DFT results

| Crystal | Symmetry | Theory | Result |
|---|---|---|---|
| MnIr5 | P2/m | r2SCAN meta-GGA | density 20.00 g/cm³; energy above competing phases 18 meV/atom; cohesive energy 6.64 eV/atom; states at Fermi level 0.77 per eV per atom |
| K3AlTe3 | P21/c | r²SCAN+rVV10 | density 3.39 g/cm³; energy above competing phases -52 meV/atom; cohesive energy 3.12 eV/atom |